DFT results

Formula  Space group  Method  Remark  Pugh's ductility index (B/G)  Longitudinal wave velocity [km s⁻¹]  Transverse wave speed cT [km s⁻¹]  vm [km s⁻¹]  T_Debye [K]  Theoretical minimum κL [W/m-K]
FeCo₃  P2/m, #10  r²SCAN  metallic, and in good metals electrons carry most of the heat  1.85  6.34  3.55  3.96  526  1.5
YScAu2Si2  P3m1  r²SCAN  metallic, and in good metals electrons carry most of the heat  1.99  4.72  2.59  2.88  322  0.77
WCrB  Pnma, #62  r²SCAN  metallic, and in good metals electrons carry most of the heat  1.72  6.83  3.90  4.34  587  1.7
NZP-type NaZr₂(AsO₄)₃  -  r²SCAN  -  2.01  6.12  3.35  3.74  444  1.1